First-principles data

We ran r2SCAN with HSE06 band edges on Pb_Bi in BiB3F12 (space group P6_3/m) (defect formation energy minimized over growth conditions) and found that its formation energy with Fermi level in mid gap is -0.76 eV. When V_S in SnCdCu2Te2S2 (space group Fmm2) (defect formation energy minimized over growth conditions) is calculated with r2SCAN+rVV10 with HSE06 band edges (remark: further charges may be stable), the formation energy with Fermi level in mid gap is 1.15 eV.